DFT results

formula & space group & case & functional & work function φ [eV] \\
\hline
Fe$_8$Co$_2$Si & C2/m & (100) surface plane, d$_{slab}$ = 13.7 Å & LDA & 4.8 \\